crystal; case; theory; remark; molecular adsorption energy, E(surface + molecule) − E(surface) − E(molecule) [eV]
clean tungsten (110) surface; "bis(ethylcyclopentadienyl)ruthenium adsorbed on a full inhibitor layer of bis(dimethylamino)dimethylsilane (bound by SiMe2(NMe2)2 → SiC4H12N* + C2H6N*; 1.3 per nm²), less one molecule per cell,, 1.48 nm² cell"; rev-vdW-DF2//r2SCAN+rVV10; not checked against measurements; -2.83
methylated amorphous SiO2 (a model of SiOCH), with 2.8 Si-CH3 and 1.4 OH per nm²; "dicarbonyl(cyclopentadienyl)cobalt adsorbed on a full inhibitor layer of bis(dimethylamino)dimethylsilane (bound by SiMe2(NMe2)2 + H* → SiC4H12N* + C2H7N; 0.7 per nm²), 1.45 nm² cell"; rev-vdW-DF2//r2SCAN+rVV10; "not checked against measurements; one patch of a glass that a learned potential made; the slab may have a lower form"; -0.50
a-Si3N4 surface bearing 4.3 NH2 groups and 4.3 NH groups per nm²; "(ethylcyclopentadienyl)(pyrrolyl)ruthenium adsorbed on a full inhibitor layer of acetylacetone (enol) (bound by Hacac + NH2* → C5H7O2* + NH3; 3.4 per nm²), 1.16 nm² cell"; HSE06-D3(BJ)//r2SCAN+rVV10; "not checked against measurements; one patch of a glass that a learned potential made; the slab has a lower form"; -0.74
amorphous Al2O3 surface with an OH density of 7.2 nm⁻²; trimethylgallium adsorbed, 1.11 nm² cell; optB88-vdW//r2SCAN+rVV10; "not checked against measurements; includes a surface proton's move; one patch of a glass that a learned potential made; the slab has a lower form"; -1.25
clean ruthenium (0001) surface; "(cyclopentadienyl)tris(dimethylamido)hafnium adsorbed on a full inhibitor layer of iodoethane (bound by EtI → C2H4* + I* + ½ H2; 2.5 per nm²), less one molecule per cell,, 1.57 nm² cell"; optB88-vdW//r2SCAN+rVV10; not checked against measurements; -1.79
amorphous HfO2 with no terminating surface groups; tetrakis(ethylmethylamido)hafnium adsorbed, 1.19 nm² cell; HSE06-D3(BJ)//r2SCAN+rVV10; "not checked against measurements; crowded by its periodic images; one patch of a glass that a learned potential made; the adsorbed molecule has a nearly broken bond"; -3.93
clean (100)-oriented TiN surface; "WF6 adsorbed on a full inhibitor layer of acetic acid (bound by AcOH → C2H3O2* + ½ H2; 5.6 per nm²), 1.78 nm² cell"; optB88-vdW//r2SCAN+rVV10; "not checked against measurements; its electronic state is in doubt; the adsorbed precursor is ionized, so this holds only at about one per cell"; -1.02
bare Cu(111); "Hf(NO3)4 adsorbed on a full inhibitor layer of acetic acid (bound by AcOH → C2H3O2* + ½ H2; 6.7 per nm²), less one molecule per cell,, 1.48 nm² cell"; optB88-vdW//r2SCAN+rVV10; not checked against measurements; -0.95